When interstitial fluorine at the (11-21) twin boundary in TaN (WC structure type) (one solute atom per 0.66 nm²) is calculated with RPBE (remark: not checked against measurements), the segregation energy for the energetically preferred site, interstitial solute in bulk TaN as reference (negative = stable segregation) is -1.35 eV.